Calculated properties

Compound & System & Theory & Remark & Largest free energy barrier at 25 °C measured from the reactants or any preceding minimum [kJ mol⁻¹] \\
\hline
Si–Sn bond oxidation in Si(OH)$_{3}$-SnH$_{3}$ (SiGeSn cluster model) by aqueous H$_{2}$O$_{2}$ & 3 further explicit waters, etchant at 1 mol/L, an alternative to the lowest path found, multistep oxidation & ωB97M-V/SMD//B3LYP-D4 & this method missed its lab check; probably too high, as this functional overestimates saddles with a long O-O bond & 95.8 \\